Magnesium substituting for copper in L12 AuCu₃ [Pm-3m, no. 221] (x_Mg = 4.17%) was studied in r²SCAN+D3(BJ) (remark: doubtful), where its density of states within about 0.4 eV of the Fermi level equals 0.288 states/eV per atom.

HfNbTi₂O₈ [Cmmm, no. 65] was studied in SevenNet-l3i5 (machine-learned potential), where its lowest optical phonon at the zone centre (negative if imaginary) equals 76.75 cm⁻¹.